Simulation summary

Calculations on the reaction O-H* + SiMe3(NMe2) → O-SiMe3* + HNMe2 (SiMe3(NMe2) = (dimethylamino)trimethylsilane) on OH-functionalized 4H-SiC(0001) with one group on each top-layer Si atom (0.98 nm² surface unit cell, gas-phase pressure of 10 Pa) with transition-state theory on optB88-vdW//r2SCAN+rVV10 (remark: not checked against measurements; on the hexagonally stacked one of this polytype's two terraces) yield a log10 of the rate constant of desorption of the gaseous product in s⁻¹ (250 °C) of 12.5. With PBEsol on r2SCAN geometries, we obtain for Pt dissolved in nickel monoaluminide (NiAl) [Pm$\bar{3}$m] (chemical potentials bounded by the elemental phases or spontaneous vacancy formation, competing compounds not considered) (remark: the same calculation in r2SCAN missed its lab check) an equilibrium activation energy of diffusion by Ni vacancies, from its most stable site (Ni-rich) of 4.13 eV and an equilibrium activation energy of diffusion by Ni vacancies, from its most stable site (Al-rich) of 2.83 eV. Calculations on Si(OEt)4 adsorbed on bare W(110) (coverage 0.88 per nm², reacted: split into SiC6H15O3 (on W) and C2H5O (on W), 1 Si-O bond opened) with vdW-DF2 (remark: the same calculation in r2SCAN+rVV10 missed its lab check; other products may be lower) yield a reactive adsorption energy from the gas (negative if exothermic) of -1.81 eV. Calculations on an iron-on-silicon substitution in α-quartz silicon(IV) oxide (spin magnetic moments of 3 and 4 μB in charge states +1 and 0, respectively) with DFT-HSE06 (remark: from an extrapolated curve; such barriers missed their lab check, and real ones can be far lower) yield a classical capture barrier from the configuration-coordinate curves (hole capture at charge 0) of 0.06 eV and a Marcus capture barrier (hole capture at charge 0) of 0.07 eV. Calculations on an In atom (bonded to 5 O at 2.02 to 2.23 Å) in amorphous InGaZnO4 (cooled at 270 K/ps) (defect-free, quenched sample 4) with r2SCAN with semicore states (remark: such values missed their lab check, which had only other elements; a learned potential made the glass; the sign means little, as η is near 1) yield a quadrupole coupling C_Q of ¹¹⁵In of 212 MHz. With B2GP-PLYP-D3(BJ)//ωB97X-D3(BJ), we obtain for the gas-phase dissociation GeCl3(OtBu) → GeCl2(OtBu) + Cl (remark: not checked against measurements) a bond dissociation energy at 0 K of 3.85 eV. With rev-vdW-DF2//r2SCAN+rVV10, we obtain for the reaction GeH4(g) → GeH3* + H* (dissociative adsorption) at the two atoms of one dimer (bare Ge and bare Ge) on bare Si$_{0.5}$Ge$_{0.5}$(001)-2×1 surface, epitaxially strained to silicon (−2.0%) (2.36 nm² surface cell) (remark: not checked against measurements; one random arrangement of the alloy) an adsorption energy before reaction (negative if bound) of -0.29 eV and a reaction energy (from the separated reactants to the product) of -1.30 eV. With PBEsol on r2SCAN+rVV10 geometries, we obtain for a free-standing (100) slab of monoclinic (P21/c) HfO$_2$ with 6 cation layers (with 2 adsorbed HF per face in a 27 Å² surface unit cell) (remark: not checked against measurements; sensitive to the arrangement of H) a magnitude of the difference between its faces' vacuum levels of 0.00 eV. With rev-vdW-DF2, we obtain for H$_2$O$_2$ on Ir(111) bearing a (2×2) quarter layer of O at fcc sites (coverage 0.98 × 10¹⁴ cm⁻², molecular state) (remark: not checked against measurements; at best metastable, as a reacted form is lower in r2SCAN+rVV10) an adsorption energy (negative if bound) of -0.81 eV. Calculations on O2 on N's site in free-standing monolayer h-BN with DFT-HSE06 (remark: the conduction band edge is a weakly bound state; such values missed their lab check) yield a transition level below conduction band (+1/0) of 5.29 eV and a transition level below conduction band (0/-1) of 3.30 eV. With r2SCAN + Boltzmann transport with a constant mean free path, we obtain for LiSr$_2$Ge$_3$ [Pnnm] (relaxed using the r2SCAN functional, c the shortest axis and b the longest) (remark: this method missed its lab check; so anisotropic that a polycrystal's value can lie far from the mean; numerically unsure, as it hardly conducts in one direction) an apparent carrier density from the size of the mean Hall coefficient at 295 K of 0.390 ×10²² cm⁻³. With transition-state theory on optB88-vdW//r2SCAN+rVV10, we obtain for the reaction GaMe3 → C3H8Ga* + H* (by C-H scission; GaMe3 = trimethylgallium) at a full inhibitor layer of butanethiol (bound by BuSH → C4H9S* + ½ H2; 5.9 per nm²) on bare Mo(110) (1.54 nm² cell, gas at 10 Pa) (remark: not checked against measurements; an unconfirmed saddle; assumes that the H is carried off; with estimated vibrations) a log10 of the net rate per site in s⁻¹, ignoring competing reactions (150 °C) of -27.8, a log10 of the net rate per site in s⁻¹, ignoring competing reactions (250 °C) of -22.8 and a log10 of the net rate per site in s⁻¹, ignoring competing reactions (350 °C) of -19.3. With r2SCAN+rVV10, we obtain for the reaction N-SiH(NMe2)2* + H → N-SiH(NMe2)* + HNMe2 (ligand's removal by a hydrogen atom; following N-H* + SiH(NMe2)3 → N-SiH(NMe2)2* + HNMe2; the grafted Si is bonded to one NH of the surface) on β-Si$_3$N$_4$(0001) terminated with 6.0 NH$_2$ and 6.0 NH groups per nm² (1.50 nm² surface cell) (remark: the saddle covers only part of the step) a H-N distance at the transition state (a bond that the reaction forms) of 1.33 Å, a Si-N distance at the transition state (a bond that the reaction breaks) of 1.81 Å and a lower bound on the transition state's imaginary frequency of 1002 cm-1. Calculations on thallium at a substitutional site in diamond cubic elemental silicon (charge 0, spin 1/2, about C3v symmetry, nucleus: Si with 4 Si at 2.33 to 2.36 Å, 2.33 Å from the atom with the most spin, mean of 3 alike) with DFT-HSE06 (remark: probably depends on the cell's size; the isotropic part lacks core polarization) yield an isotropic ²⁹Si hyperfine coupling a of 4.71 MHz and an axial ²⁹Si hyperfine coupling b (A∥ = a + 2b) of -2.66 MHz. Calculations on a gallium dangling bond back-bonded to three nitrogen atoms near the interface of SiO$_2$ with the (1$\bar{1}$00) surface of GaN (0.7 Å into the GaN from interface 1, total charge 0, reaction: Ga• + H2 → Ga-H + H) with LC-ωPBE (remark: one path at one site in one model; the end was held apart, and is no minimum; not checked against measurements) yield a reaction energy (final less initial state) of 0.81 eV. With r2SCAN+rVV10//rev-vdW-DF2, we obtain for the reaction AlH(CH3)2Cl* → Al(CH3)2Cl* + H* on Al-terminated RuAl(100) (remark: this method puts whole depositions too far uphill) a reaction energy (each species adsorbed separately) of 0.45 eV.